Simulation summary

- monoclinic ZrO2 (P21/c), O vacancy defect complexed with an O vacancy defect, charge -1, spin 1/2, on the O site with 4 Zr at a mean 2.21 Å and the O site with 4 Zr at a mean 2.21 Å, about Ci symmetry, nucleus: Zr with 7 O at 2.03 to 2.29 Å, 3.93 Å from the atom with the most spin, mean of 2 alike: HSE06 (remark: hardly checked against measurements for such a metal; the orbital term is left out, and may be large; the isotropic part lacks core polarization) axial ⁹¹Zr hyperfine coupling b (A∥ = a + 2b) -0.17 MHz
- ordered Hf0.5Zr0.5O2 (Pc), N interstitial, polar orthorhombic phase, Hf and Zr in alternate (001) planes, charge 0, spin 1/2, about C1 symmetry, nucleus: Zr with 7 O at 2.03 to 2.27 Å, 4.58 Å from the atom with the most spin: DD-PBE0 on HSE06 geometries (remark: the isotropic part lacks core polarization) axial ⁹¹Zr hyperfine coupling b (A∥ = a + 2b) -0.67 MHz